TiMoN2 (P-6m2), (11-20) surface, 7.1 Å film
functional: GGA-PBE
remark: doubtful: it includes the strain energy of another functional's geometry
surface formation energy: 2.14 J m-2

(100) yttrium tetraboride surface (P4/mbm), 7.0 Å thick film
functional: PET-OMat-S (machine-learned potential)
surface formation energy: 2.21 J m-2

(100) SrSnP surface (P4/nmm), 6.5 Å thick film
functional: revPBE
remark: doubtful: it includes the strain energy of another functional's geometry
surface formation energy: 0.63 J m-2

(11-20) Cd2SeTe surface (P3m1), 4.5 Å thick film
functional: PET-MAD-S 1.6 (machine-learned potential)
surface formation energy: 0.24 J m-2

Cu2GeSe3 (Cc), (010) surface, 17.9 Å film
functional: GGA-PBE
surface formation energy: 0.33 J m-2

SrMgScCd (P4mm), (110) surface, 10.4 Å film
functional: PW91
remark: doubtful: it includes the strain energy of another functional's geometry
surface formation energy: 0.62 J m-2

Cs2HfCl6 (Fm-3m), (110) surface, 10.9 Å film
functional: GGA-PBE
remark: doubtful: it includes the strain energy of another functional's geometry
surface formation energy: 0.07 J m-2

AgNiAl (I4mm), (110) surface, 6.4 Å film
functional: GGA-PBE
surface formation energy: 1.18 J m-2